DFT results

rev-vdW-DF2 predicts that the δ-Ni2Si(100) slab in which one Ni atom 0.7 Å below the Ni-terminated surface is replaced by Sc (shortest axis b, longest axis c, scandium relaxes out of the lattice site) (remark: run without spin, though it may be magnetic) has a height of Sc above the clean surface's top atoms of 0.49 Å, a displacement of Sc from the lattice site of 1.17 Å, a distance from Sc to the nearest Ni of 2.54 Å, a distance from Sc to the nearest Si of 2.61 Å, a Bader charge of Sc of 1.33 e and a largest displacement of a host atom of 0.25 Å.